At the r2SCAN meta-GGA level, an Ag dopant on a Zn site (Ag_Zn) in zinc blende ZnSe (F-43m) (charge -1) (remark: such values missed their lab check, which had only other elements) shows an initial-state contribution to the Se 3d XPS binding-energy shift from the pristine crystal, averaged over 4 atoms 2.6 Å from the defect centre of -0.72 eV and an initial-state contribution to the Zn 2p XPS binding-energy shift from the pristine crystal, averaged over 11 atoms 4.0 Å from the defect centre of -0.40 eV.